At the r²SCAN level, the Sc-Cu-Ag compound Sc3CuAg2 [P4/mmm] shows an average Sc Bader charge of 1.52 e, an average Cu Bader charge of -1.57 e and an average Ag Bader charge of -1.50 e.
According to r²SCAN, titanium chromium silicide (Ti2CrSi2) [P4/mbm] has an absorption cross section per particle volume (C_abs/V) for a small sphere immersed in water, 400 to 700 nm of 12 μm²/μm³ and an absorption cross section per particle volume (C_abs/V) for a small sphere immersed in water, 700 to 1350 nm of 4.4 μm²/μm³.
According to HSE, manganese metasilicate clinopyroxene has a calculated energy band gap of 4.26 eV.
According to r²SCAN+U+rVV10, RbBiNiCl6 [P312] has a valence band edge splitting ΔEv between spin channels of 0.06 eV and an opposite-spin conduction band edge above the CBM of 1.02 eV.
According to r²SCAN + spin-orbit coupling, C5H7N3O2 [P-1] has a hole-band spin splitting of 0.00 meV, a spin-splitting coefficient αVB of 0.00 eV Å, a magnitude of the conduction-band spin splitting of 0.00 meV and a spin-splitting strength α in the conduction band of 0.00 eV Å.
At the r²SCAN+rVV10 level, beta-glycine (C2H5O2N) [P21] shows a C 2p orbital occupancy per atom of 2.3, a barycentre of the filled part of the C 2p band referenced to the valence band edge Ev of -5.14 eV, a H 1s orbital occupancy per atom of 0.5, a barycentre of the filled part of the H 1s band referenced to the valence band edge Ev of -5.86 eV, an O 2p orbital occupancy per atom of 4.7 and a barycentre of the filled part of the O 2p band referenced to the valence band edge Ev of -2.38 eV.
According to r²SCAN, copper hafnium fluoride (CuHf2F11) [C2/c] has a principal EFG component Vzz at the Cu site of -1.27 ×10²¹ V/m², an asymmetry parameter of the electric field gradient at Cu of 0.94, a magnitude of e²qQ/h at the Cu site of 6.74 MHz, a position of the highest-frequency peak in the copper NQR spectrum of 3.84 MHz, a principal EFG component Vzz at the Hf site of -17.3 ×10²¹ V/m² and an asymmetry parameter of the electric field gradient at Hf of 0.24.
According to r²SCAN, V4CrIr [Cmmm] has a heat of formation of -0.33 eV per atom.